SC16 gallium arsenide (1 1 0), film 9.7 angstroms in thickness by WC -> ionization potential 4.63 eV [experimental value: GaAs (F-43m): ionisation energy 5.47 eV (single crystal, (110) face, cleaved surface, photoelectric yield spectra)]
Li2CrF6 (P42/mnm), (100) surface, 4.6 Å film by PBE+U -> EA 7.53 eV
FeNi2 (1 1 0) (#139), film 5.3 angstroms in thickness by PBE -> density of electronic states g(E) within roughly 0.2 eV on either side of the Fermi level 1.177 states/eV per atom, largest single-site spin moment (m_max) 2.992 Bohr magnetons
Mo2S3Se (#11), atomically thin sheet, 1 layer thick by optB88-vdW (remark: doubtful) -> EA 4.21 eV
Mg2CdAg3 (#164) by optB88-vdW (remark: doubtful: it includes the strain energy of another functional's geometry) -> formation energy -0.22 eV per atom
CSi3 (11-20) (#156), film 3.4 angstroms in thickness by PBE -> surface formation energy 0.55 J/m²
Hf3ZrO8 (#115), neutral hafnium vacancy (site 2 of 2), 48-atom supercell by LDA -> M_tot per cell 4.001 Bohr magnetons, largest single-site spin moment (m_max) 0.496 Bohr magnetons
zinc silicon nitride (ZnSiN2) (#160), (11-20)-oriented surface, film 7.6 angstroms in thickness by optB88-vdW -> EA 4.44 eV
WMo (0 1 0) (#65), film 13.4 angstroms in thickness by EAM (force field) -> surface formation energy 2.38 J/m²
Mg2HgZnTe4 (11-20) (#160), film 6.9 angstroms in thickness by PBE -> calculated minimum direct energy gap 1.585 eV
AuCuIn8 (0 1 0) (#21), film 6.1 angstroms in thickness by AM05 (remark: doubtful) -> density of electronic states g(E) within roughly 0.2 eV on either side of the Fermi level 0.487 states/eV per atom
SnGeS2Se2 (#6), atomically thin sheet, 1 layer thick by r²SCAN+rVV10 (remark: doubtful) -> EA 5.47 eV